DFT results

Formula, Symmetry, Case, Functional, Remark, Result
MgPtIn(110), F-43m, 13.4 Å film, HSE, -, density of states within about 0.2 eV of the Fermi energy 0.456 states/eV per atom
WPtAu(100), P4/nmm, 6.9 Å film, r²SCAN+SOC, -, density of states within about 0.2 eV of the Fermi energy 0.660 states/eV per atom
LaRh₂CoB, P2/m, -, HSE, "doubtful: the cells may be in different spin or electronic states, so their differences needn't come from the stated change", density of states within about 0.4 eV of the Fermi energy 0.266 states/eV per atom; spin polarization P close to the Fermi level -30.99 %; maximum site-projected spin moment 1.743 μ_B
SrCuInSe₃, P2₁/m, -, HSE12, -, theoretical direct band gap 1.441 eV
Hf₄RuRh, P4/mmm, -, GGA-PBEsol, -, density of states within about 0.4 eV of the Fermi energy 0.884 states/eV per atom
La₂CoSi, R3m, -, SevenNet-l3i5 (machine-learned potential), doubtful: it relaxed to a cell whose proportions differ from the given one's by over 8%, "second-order elastic constant C44 3.32 GPa; Poisson's ratio ν_H in the Hill approximation 0.459; speed of sound (longitudinal, polycrystalline) 2.889 km/s; isotropic aggregate V_S 0.796 km/s; Debye temperature (elastic) 91.28 K"
Rh2ZnSn4, R-3m, "(10-11) surface, 7.4 Å film", HSE12s, -, theoretical band gap 0.00 eV
Nb₆WZn, I4/mmm, "Ga-on-Zn substitution (GaZn), 1 in 4", r²SCAN+SOC, -, energy of substitution -0.66 eV
IrSbAs, -, "thin film exposing the (001) face, about 9 Å thick (on the ordered crystal's own axes), with P for the outermost As", vdW-DF-cx, -, density of states within about 0.2 eV of the Fermi energy 0.412 states/eV per atom
NbMo2Se6, Cm, "sheet, 1 layer", r²SCAN+D3(BJ), -, ⟨d_NN⟩ 2.538 Å; geometric thickness (center to center of the outermost atoms) 3.342 Å; lattice parameter a 3.373 Å; cell length b 17.51 Å
Ti₂NiZn₅, I4/mmm, "neutral Ti-on-Zn antisite defect (TiZn) (next to 4 Ni and 8 Zn), 32-atom cell", DFT-LDA, -, density of states within about 0.4 eV of the Fermi energy 0.667 states/eV per atom
TiGeO₄(100), I-4m2, 7.4 Å film, HSE, -, theoretical band gap 4.62 eV
NbCr₂Se₆, C2/m, "neutral B in an interstitial position (Bᵢ), 27-atom cell, from the pure elements", r²SCAN+rVV10, -, formation energy 0.92 eV
Zr₄SeS₇, R3m, -, GFN1-xTB (tight binding), -, mean atomic volume 24.8 A^3/atom
EuFe4P12, Im-3, "Co substituting for Fe, 1 in 8", GGA-PBEsol, -, lattice parameter a 7.713 Å; ⟨d⟩ from the doped site to its 6 NNs 2.232 Å; change in average atomic volume -0.130 %
Cd5HgS3Se3, Cm, "Zn substituting for Cd (site 1 of 5), 1 in 15", TM, doubtful: it includes the strain energy of another functional's geometry, energy of substitution -0.25 eV